Calculated properties

We ran rigid-ion Morse (force field) on trigonal magnesium zinc oxide (MgZn3O4) [P3m1] (+0.8% uniaxial strain along [1-100]) and found that its volume is 11.7 Å³ per atom. We ran PBEsol on Co5Pt3SiGe3 [P3m1] and found that its formation energy is -0.28 eV per atom. We ran LDA on CuPt-type InGaP2 and found that its elastic Debye temperature is 353.4 K. We ran PBEsol on trigonal magnesium zinc oxide (Mg3Zn5O8) [P3m1] (+1% uniaxial strain along [1-100]) and found that its mean transverse strain is -0.371 %. When trigonal gallium aluminum arsenide (Ga2AlAs3) [P3m1] is calculated with GFN1-xTB (tight binding), the lowest optical phonon at the zone centre (negative if imaginary) is 42.80 cm⁻¹. When rhombohedral intermetallic ScFeCo2 [R-3m] is calculated with PBE, the formation energy is -0.05 eV per atom. We ran rVV10 on W3MoSe8 [Imm2] (remark: doubtful) and found that its mean electron effective mass is 0.56 electron masses. When PbTiCSn [P3m1] (at 8 GPa) is calculated with rev-vdW-DF2, the density of states within about 0.4 eV of the Fermi level is 0.561 states/eV per atom. We ran LAK on LiFeNb2O6 [Pmm2] (at 8 GPa) and found that its density of states within about 0.2 eV of the Fermi level is 0.200 states/eV per atom, its spin polarisation near the Fermi level is -83.46 % and its largest spin moment on one atom is 3.443 μB. When HfTiWN3 [P3m1] is calculated with PBEsol, the volume is 10.2 Å³ per atom. We ran MACE-MPA-0 (machine-learned potential) on Sc4InN5 [R-3m] (remark: without LO-TO splitting) and found that its highest zone-center phonon frequency is 606 cm⁻¹. When trigonal Ga3NPAs [P3m1] is calculated with LDA, the density of states within about 0.2 eV of the Fermi level is 0.092 states/eV per atom. We ran GFN1-xTB (tight binding) on hexagonal SiGe [P63/mmc] and found that its volume is 18.6 Å³ per atom. When MoSeS [P-6m2] (+1.5% biaxial strain in the (0001) plane, other dimensions held) is calculated with PBE+D3(BJ), the mean electron effective mass is 0.75 electron masses. When hexagonal tantalum niobium carbide (TaNbC2) [P-6m2] is calculated with PBE, the density of states within about 0.2 eV of the Fermi level is 0.460 states/eV per atom and the mean Fermi velocity is 5.775 10⁵ m/s. We ran PBE+D3(BJ) on hexagonal indium monotelluride (InTe) [P63/mmc] (on the lattice of InSe) and found that its mean distance to the nearest neighbour is 2.724 Å and its mean distance from the Te site to its 3 nearest neighbours is 2.771 Å. We ran r2SCAN on cubic intermetallic Li3In [Fm-3m] and found that its volume is 18.5 Å³ per atom. We ran WC on orthorhombic hafnium tungsten oxide (HfWO4) [Pmn21] (+2.4% biaxial strain in the (001) plane, other dimensions held) and found that its density of states within about 0.4 eV of the Fermi level is 0.394 states/eV per atom, its energy relative to the unstrained cell is 22.25 meV/atom and its mean in-plane stress, positive in tension is 11.85 GPa. When orthorhombic intermetallic Nb2CuAl [Pmmm] (-1% biaxial strain in the (001) plane) is calculated with r2SCAN (remark: without LO-TO splitting), the highest zone-center phonon frequency is 357 cm⁻¹. We ran SevenNet-l3i5 (machine-learned potential) on Ca2ZrTiO6 [Fm-3m] and found that its volume is 13.0 Å³ per atom. We ran HSE06 on orthorhombic Sn2GeSiO8 [Cmm2] and found that its calculated band gap is 3.59 eV. We ran PET-MAD-S 1.6 (machine-learned potential) on NaYF4 [R-3m] (+0.5% uniaxial strain along [0001]) and found that its energy relative to the unstrained cell is 0.070 meV/atom and its uniaxial stress, positive in tension is 0.320 GPa. When trigonal CdMgSSe [P3m1] is calculated with PBEsol, the shear modulus (Hill average) is 15.75 GPa, the Young's modulus (Hill average) is 43.12 GPa, the elastic constant C11 is 77.44 GPa, the elastic constant C12 is 46.76 GPa and the elastic constant C13 is 40.12 GPa. When Al4Sb3As [P-43m] is calculated with PET-MAD-S 1.6 (machine-learned potential), the formation energy is -0.33 eV per atom. We ran PBEsol on orthorhombic vanadium tungsten carbide (VWC2) [Pmm2] (-1.5% biaxial strain in the (001) plane) and found that its density of states within about 0.2 eV of the Fermi level is 0.695 states/eV per atom, its mean Fermi velocity is 3.093 10⁵ m/s, its energy relative to the unstrained cell is 10.16 meV/atom and its mean in-plane stress, positive in tension is -11.52 GPa. We ran PBE on Sr2HfMnO6 [P4/mmm] (-1% uniaxial strain along [001]) (remark: not the ground state; doubtful) and found that its density of states within about 0.2 eV of the Fermi level is 0.161 states/eV per atom and its spin polarisation near the Fermi level is 73.23 %. We ran MACE-MPA-0 (machine-learned potential) on tetragonal PbHgSSe [P4/mmm] and found that its bulk modulus is 43 GPa. When orthorhombic ZrSi2O6 [C222] (at 2 GPa) is calculated with rigid-ion Morse (force field), the volume is 17.4 Å³ per atom. When theta-tantalum nitride [P-6m2] is calculated with revPBE, the formation energy is -1.01 eV per atom. In experiments on TaN (phase not stated), the formation enthalpy is -58.2 kcal/mol (298 K). We ran HSE06@PBE on alpha-lithium gallate and found that its calculated band gap is 5.40 eV. Measurements on LiGaO2 (orthorhombic, Pna21) find a band gap of 5.6 eV. When TiO2-II [Pbcn] (+1.5% biaxial strain in the (100) plane) is calculated with PBE, the longest distance from O to its first shell of neighbours is 2.142 Å and the strain normal to the (100) plane is -1.482 %. When orthorhombic titanium tin oxide (Ti3SnO4) [Imm2] is calculated with GFN1-xTB (tight binding) (remark: doubtful: it relaxed to a cell whose proportions differ from the given one's by over 8%; without LO-TO splitting), the highest zone-center phonon frequency is 544 cm⁻¹.